Calculated properties

crystal & symmetry & functional & remark & net magnetic moment [μB per atom] \\
\hline
ErOsSi & Cmcm, No. 63 & r²SCAN & 4f moments left out & 0.00 \\
La$_{2}$O$_{2}$(CN$_{2}$) & P-3m1, No. 164 & r²SCAN & - & 0.00 \\
Ni$_{6}$Pa$_{2}$O$_{11}$ & I4/mmm, No. 139 & r2SCAN+U & - & 0.00 \\
SrCa$_{3}$N & R3m, No. 160 & r²SCAN & - & 0.00 \\
LaYAl$_{2}$O$_{6}$ & Pmc2$_{1}$, No. 26 & GGA-PBE & - & 0.00 \\
PdF$_{2}$ & Pa-3, No. 205 & HSE & - & 0.00 \\
Na2Pt & I4/mcm & GGA-PBE & - & 0.00 \\
Na3Pt13B2 & P6/mmm & r²SCAN & - & 0.00 \\
Sc$_{2}$Co$_{3}$Ni & R-3m, No. 166 & r²SCAN & - & 0.52 \\
BaZnGe & Pnma & r²SCAN & - & 0.00 \\
Ra2LaPaO6 & Fm-3m & r²SCAN & - & 0.00 \\
ZnPtS$_{2}$ & P4$_{2}$/mmc, No. 131 & HSEsol & - & 0.00 \\
Na4Li6Cr5F24 & I41/a & r2SCAN+U & the magnetic order is undecided & 0.41 \\
BaIn$_{2}$O$_{2}$S$_{2}$ & P-6m2, No. 187 & r²SCAN & - & 0.00 \\
Cs2AlH3 & Cmcm & r²SCAN & - & 0.00 \\
kermesite (Sb$_{2}$OS$_{2}$) & - & r2SCAN+rVV10 & - & 0.00 \\